First-principles data

crystal	system	functional	remark	result
Hf in place of one Ir atom 4.4 Å below the Ir(111) surface	-	rev-vdW-DF2	-	Δz of Hf from the topmost clean-surface atoms (positive outward) -4.37 Å; off-center displacement of Hf 0.03 Å; distance between Hf and the closest Ir atom 2.72 Å; Bader charge of the hafnium atom 1.64 e; largest atomic displacement in the host lattice 0.08 Å
substitutional Hf at the Pt site 4.0 Å below the Si-terminated PtSi(011) surface	indices refer to a cell with b < a < c	rev-vdW-DF2	-	Δz of Hf from the topmost clean-surface atoms (positive outward) -3.57 Å; off-center displacement of Hf 0.46 Å; distance between Hf and the closest Si atom 2.59 Å; distance between Hf and the closest Pt atom 2.79 Å; Bader charge of the hafnium atom 1.44 e; largest atomic displacement in the host lattice 0.33 Å
Hf in place of one Ti atom 4.7 Å below the Si-terminated C54-TiSi2(111) surface	axes a < b < c	rev-vdW-DF2	the clean surface is partly reconstructed	Δz of Hf from the topmost clean-surface atoms (positive outward) -4.67 Å; off-center displacement of Hf 0.02 Å; distance between Hf and the closest Si atom 2.61 Å; distance between Hf and the closest Ti atom 3.17 Å; Bader charge of the hafnium atom 1.14 e; largest atomic displacement in the host lattice 0.09 Å
Hf substituting for one Si atom at a depth of 0.5 Å in Si-terminated tetragonal MoSi2(112)	-	rev-vdW-DF2	-	Δz of Hf from the topmost clean-surface atoms (positive outward) -0.35 Å; off-center displacement of Hf 0.43 Å; distance between Hf and the closest Si atom 2.56 Å; distance between Hf and the closest Mo atom 2.77 Å; Bader charge of the hafnium atom 1.22 e; largest atomic displacement in the host lattice 0.53 Å
Hf_Co defect at a site 1.9 Å under the (0001) surface of ferromagnetically ordered Co	-	rev-vdW-DF2	-	Δz of Hf from the topmost clean-surface atoms (positive outward) -1.86 Å; off-center displacement of Hf 0.09 Å; distance between Hf and the closest Co atom 2.54 Å; Bader charge of the hafnium atom 1.28 e; change in the slab's magnetic moment -4.5 μB; largest atomic displacement in the host lattice 0.22 Å
single Hf-for-Al substitution in the surface plane of NiAl(110) with mixed Al/Ni termination	-	rev-vdW-DF2	-	Δz of Hf from the topmost clean-surface atoms (positive outward) 0.17 Å; off-center displacement of Hf 0.17 Å; distance between Hf and the closest Ni atom 2.58 Å; distance between Hf and the closest Al atom 2.94 Å; Bader charge of the hafnium atom 1.28 e; largest atomic displacement in the host lattice 0.09 Å
Hf in place of one Ru atom 4.2 Å below the Ru(0001) surface	-	rev-vdW-DF2	-	Δz of Hf from the topmost clean-surface atoms (positive outward) -4.18 Å; off-center displacement of Hf 0.01 Å; distance between Hf and the closest Ru atom 2.72 Å; Bader charge of the hafnium atom 1.40 e; largest atomic displacement in the host lattice 0.10 Å
Hf_Si defect 3.0 Å beneath the Co/Si-terminated (100) surface of CoSi	-	rev-vdW-DF2	-	Δz of Hf from the topmost clean-surface atoms (positive outward) -2.85 Å; off-center displacement of Hf 0.13 Å; distance between Hf and the closest Co atom 2.46 Å; distance between Hf and the closest Si atom 2.71 Å; Bader charge of the hafnium atom 1.35 e; largest atomic displacement in the host lattice 0.34 Å